| compound | symmetry | case | theory | remark | work function [eV] |
|---|---|---|---|---|---|
| Mg3Ir2Ag | P4/mmm | (110) surface, 11.2 Å film | r2SCAN+rVV10 | - | 4.5 |
| MgNbCo2 | - | (110) surface slab, ~9 Å thick, outermost Co replaced by Rh | r²SCAN | - | 4.3 |
| tetragonal NbRhAu | I4mm, no. 107 | (1 1 0) slab, slab thickness = 9.5 Å | LDA | - | 5.2 |
| IrRh2In4 | - | (10-11) surface slab, around 8 Å in thickness, indices relative to the ordered structure's axes | r²SCAN | - | 4.1 |
| YMnPdSi2 | - | (100) film, about 8 Å thick, with Fe for the outermost Mn | r²SCAN | doubtful | 4.2 |
| tetragonal Sr2SnSb2 | P4/mbm, no. 127 | (1 0 0) slab, slab thickness = 16.4 Å | HSEsol+SOC | doubtful | 3.1 |
| trigonal PdNiIn3 | P-3m1, no. 164 | (11-20) slab, slab thickness = 8.9 Å | LDA | - | 4.4 |
| tetragonal NbPt2 | I4/mmm, no. 139 | (1 1 0) slab, slab thickness = 7.2 Å | HSE | - | 4.8 |
| monoclinic HfNb2Mo8 | C2/m, no. 12 | (0 0 1) slab, slab thickness = 13.7 Å | HSE | - | 3.7 |
| B2 ScPt | - | (1 1 0) slab, slab thickness = 9.2 Å | HSE | - | 3.7 |
| W2N3 | - | O substitutional on N (3-fold site) in a sheet, 1 of 21 replaced | LDA | doubtful | 7.3 |
| monoclinic La3Pt2Si4 | C2/m, no. 12 | (0 0 1) slab, slab thickness = 8.3 Å | r²SCAN | - | 3.6 |
| tetragonal Au2Ag | I4/mmm, no. 139 | (0 0 1) slab, slab thickness = 12.3 Å | HSE | doubtful | 4.9 |
| Mg4Pt2Ga3 | - | (100) surface slab, around 14 Å in thickness, indices relative to the ordered structure's axes | rVV10 | - | 3.3 |
| rhombohedral Ba2Pt6AlP | R-3m, no. 166 | (11-20) slab, slab thickness = 9.8 Å | WC | - | 4.1 |
| Pt3Cu | - | (110) surface slab, ≈10-Å-thick layer, film plane {100} in the underlying cubic frame, outermost Pt exchanged for Ti | GGA-PBEsol | - | 4.2 |
| MAX-phase Ti2GaC | - | (11-20) slab, slab thickness = 6.1 Å | GGA-PBEsol | - | 3.3 |
| Ni2Se3 | R-3c | (10-11) surface, 7.5 Å film | HISS | - | 5.7 |
| CaRuSn | - | (100) film, about 9 Å thick (on the ordered crystal's own axes), with Y for the outermost Ca | rev-vdW-DF2 | - | 4.0 |
| AgIn3 | P-6m2 | (11-20) surface, 4.8 Å film | AM05 | - | 3.9 |
| Ti2Se3 | P21/m | (010) surface, 7.0 Å film | GGA-PBEsol | - | 4.9 |
| monoclinic ordered CoSn0.5Ge0.5 | P21/c, no. 14 | (0 1 0) slab, slab thickness = 9.4 Å | GGA-PBEsol | - | 4.4 |
| tetragonal Ta5Mo3 | P4/mmm, no. 123 | (1 1 0) slab, slab thickness = 9.1 Å | HSE | - | 4.8 |
| trigonal Fe2Co3Ge | P-3m1, no. 164 | (10-10) slab, slab thickness = 3.4 Å | HISS | - | 3.5 |
| Mg3Gd2Ni2 | Cmmm | (110) surface, 11.4 Å film | GGA-PBEsol | - | 3.4 |
| monoclinic La8Ag2Al | C2/m, no. 12 | (1 1 0) slab, slab thickness = 4.9 Å | r²SCAN | - | 2.8 |
| La3Rh2In3 | P-62m | (10-10) surface, 6.6 Å film | r2SCAN+SOC | - | 3.1 |
| Cs2HgF6 | Fm-3m | (110) surface, 12.8 Å film | mBEEF | - | 7.7 |
| tetragonal Rb3O4F | I4/mmm, no. 139 | (1 0 0) slab, slab thickness = 4.0 Å | r²SCAN | - | 3.7 |
| Hf5NbRu6 | Immm | (001) surface, 6.8 Å film | BEEF-vdW | - | 4.5 |
| ThRuSi3 | I4mm | (100) surface, 8.4 Å film | r²SCAN | - | 4.0 |
| tetragonal ordered Ta0.625Nb0.375 | P4/mmm, no. 123 | (1 1 0) slab, slab thickness = 9.3 Å | r²SCAN | - | 4.7 |